| compound | system | method | remark | ΔE_ads prior to reaction (< 0 when bound) [eV] | energy of reaction for infinitely separated reactants and products [eV] | energy of reaction for the most favourable site examined, with reactants and products at infinite separation [eV] | reaction energy ΔE_r (free reactants to adsorbed products, desorption excluded) [eV] | desorption energy E_des of the volatile product [eV] |
|---|---|---|---|---|---|---|---|---|
| α-cristobalite SiO2(101) with 4.9 single silanols per nm² | etch step (*CH2)Si(CH3)3 + HCl(g) → *CH3 + SiCl(CH3)3(g) (HCl breaking the last Si-C back bond), 1.63 nm² cell | RPBE//r²SCAN+rVV10 | not checked against measurements | -0.01 | -1.32 | -1.36 | -1.20 | -0.13 |